Computed values

c-Si, As at a substitutional site adjacent to a Si self-interstitial, total magnetic moment 1 μB for q = 0 and 0 μB for q = -1 / r²SCAN (remark: it has rearranged away from the named sites; other motions may carry the capture; one vibration describes it poorly; such barriers missed their lab check, and real ones can be far lower) / ΔE_b for e⁻ capture (Marcus), initial charge state 0: 0.05 eV / hole capture barrier from Marcus theory (initial charge state -1): 0.42 eV